First-principles data

When GaAlN2 (P-4m2) (+0.8% biaxial strain in the (001) plane) is calculated with GGA-PBEsol, the energy relative to the unstrained structure is 1.083 meV per atom and the mean in-plane normal stress in the tension-positive convention is 2.022 GPa. We ran r²SCAN on tetragonal FrRb2TaO4 (#121) (ε_biax = +2% in the (001) plane, all other strains zero) and found that its energy relative to the unstrained structure is 4.290 meV per atom and its mean in-plane normal stress in the tension-positive convention is 1.364 GPa.